rutile-phase TiO2 doped substitutionally with 1 Y in place of Ti and interstitially with 1 H per 16 formula units (lowest in energy of the configurations sampled, zero-stress P1 structure, undistorted rutile axes a ≤ b, monodomain at 0 K with strain held fixed) was studied in DFT (PBEsol) (remark: the same calculation in r2SCAN+rVV10 missed its lab check; the rutile cell can't hold a distortion that may lower it; the cell is polar, so this may be a frozen ferroelectric's response; undoped rutile TiO2 comes out much too soft), where its smallest eigenvalue of the static dielectric tensor equals 178, its median eigenvalue of the static permittivity tensor ε_s equals 249 and its static dielectric constant κ along the highest-permittivity principal axis equals 319.
Within r2SCAN+rVV10//rev-vdW-DF2, the surface dissociation step C2H4(ad) → 2 CH2(ad) on platinum(111) (remark: not checked against measurements) is found to have an energy change of the surface reaction, each species adsorbed on its own of 0.52 eV.
Within PBE0-D3(BJ), the gas-phase reaction ZnEt2 + HF → ZnEtF + C2H6 (remark: not checked against measurements) is found to have an enthalpy change of the reaction at 298 K of -112.3 kJ/mol and a reaction entropy at a temperature of 298 K and a pressure of 1 bar of -2 J/(mol K).
zinc- and silicon-codoped wurtzite GaN, with 16.7% and 16.7% of cation sites occupied, respectively ((0001) film, equibiaxial strain -2%, one SQS realization, cell contents Ga32Zn8Si8N48) was studied in r2SCAN+rVV10, where its volume per cation site equals 21.35 Å³, its ratio of lattice constants c/a equals 1.679, its u_avg (wurtzite internal parameter) equals 0.3711 and its average biaxial film stress σ_f (compressive negative) equals -9.5 GPa.
the gas-phase dissociative electron attachment e⁻ + MoO(NH2) → MoO + NH2⁻ was studied in PBE0-D3(BJ)//ωB97X-D3(BJ) (remark: not checked against measurements), where its thermochemical onset at 0 K equals 3.37 eV.
Within hybrid DFT (HSE06), a •N≡Ga3 center near the interface of HfO2 on GaN(0001) (at a depth of 1.3 Å in GaN, measured from interface 2 between its N face (000-1) and HfO2) (remark: one site in one model; a metastable level; the defect moves or rebonds away from this site; this method failed its lab check on Si and SiC) is found to have a trap energy E_T − E_V for the +1/0 transition, with respect to the GaN valence band of 1.53 eV, a trap level (+1/0) below E_C of GaN of 1.68 eV, a (+1/0) charge transition level above the VBM of amorphous HfO2 of 2.20 eV and an energy from the +1/0 transition level up to the amorphous HfO2 CBM of 3.35 eV.
CH3CCH2 on N-terminated ε-TaN(10-11) was studied in rev-vdW-DF2, where its total net Bader charge summed over the adsorbate atoms equals -1.18 e, its ΔΦ_ads at an area of 1.12 nm² per adsorbate equals -0.38 eV and its highest-frequency harmonic mode of the adsorbate equals 2998 cm⁻¹.
the reaction Ti(N(CH3)2)2(NH2)* → Ti(HN(CH3)2)(N(CH3)2)(NH)* on N/Ti-terminated TiN(100) was studied in harmonic transition-state theory on rev-vdW-DF2 (remark: this method missed its lab check on barriers), where its log10(k_f/s⁻¹) at 200 °C equals -1.4, its log10(k_f/s⁻¹) at 300 °C equals 1.2, its log10(k_f/s⁻¹) at 400 °C equals 2.9 and its decadic logarithm of the backward rate coefficient in s⁻¹ at 300 °C equals 7.4.
Within DFT (r2SCAN), an O atom (bonded to 1 Ga and 3 Zn at 1.89 to 2.06 Å) in a-Ga-Zn-O (cation ratio Ga:Zn = 1:2) (defect-free, melt-quenched sample 1) (remark: such values missed their lab check; a learned potential made the glass) is found to have a ¹⁷O quadrupole coupling constant (C_Q) of -2.43 MHz and an EFG asymmetry parameter η of 0.77.
An O atom (bonded to 3 Ga at 1.86 to 2.02 Å) in Ga2O3 with an amorphous structure (defect-free, melt-quenched sample 1) was studied in HSE06 on r2SCAN geometries (remark: such values missed their lab check; a learned potential made the glass), where its ¹⁷O quadrupole coupling constant (C_Q) equals 4.40 MHz.
Within transition-state theory on rev-vdW-DF2//r2SCAN+rVV10, the reaction Ta(NMe2)5 → Ta(NMe2)4* + NMe2* (Ta(NMe2)5 = pentakis(dimethylamido)tantalum) at a full inhibitor layer of acetic acid (bound by AcOH → C2H3O2* + ½ H2; 7.6 per nm²) on bare (0001) face of ruthenium (10 Pa gas pressure, 1.57 nm² cell) (remark: not checked against measurements; a surface atom is drawn up, over an unknown barrier; from a constrained structure, not a true saddle; its electronic state is in doubt; the top may be a constrained point on the way into the layer; with estimated vibrations) is found to have a base-10 logarithm of the unimolecular rate constant from the adsorbed state in s⁻¹ at 250 °C of -45.1.
Within TASK on r2SCAN+rVV10 geometries, a shorted capacitor of polar (Pca21) Hf0.5Zr0.5O2 (001) between Ti-ended TiN(111) electrodes (8 cation planes thick, ordered alloy, rock-salt TiN strained to fit the film, abrupt single-domain model, polarization counted from cubic fluorite, with 1/6 O added for each outermost cation at its top interface, polarized toward the top interface) (remark: not checked against measurements; sensitive to spin; the reference film became distorted at an interface) is found to have a Δ(E_CBM − E_F) at the top interface relative to the stoichiometric termination of 0.39 eV.